compound; symmetry; theory; direct contribution to the absorption coefficient at 589 nm [per μm]; theoretical maximum power conversion efficiency of a 0.5 μm thick solar cell from direct absorption [%]
Ca6ZrSe8; Fm-3m; r²SCAN+rVV10 shifted to the HSE06 gap; 0.00; 10.6
La6O12Sb4Te3; Fd-3m, cubic; r²SCAN shifted to the HSE06 gap; 3.9; 18.1